## cubic GaAs [F4̄3m, #216], Sn_Ga substitutional defect in the Ga core of a 60° full dislocation, Burgers vector 1/2⟨110⟩, line along ⟨110⟩, glide plane (111), core structure: glide set, with a 5/7 ring and a single period, one defect per 16.0 Å of line
r2SCAN results
distance from Sn to its nearest atom (in the bulk, charge +1): 2.60 Å
Löwdin charge of Sn (in the bulk, charge +1): 0.50 e

## one Sn interstitial in phosphorus-doped silica glass with one P per eight Si, charge state +3, averaged over the lowest-energy site in each cell
r2SCAN results
remark: this method missed its lab check; the glass is a bond-switching model; charge or spin leaves the guest in some cells
distance from Sn to its nearest atom: 2.01 Å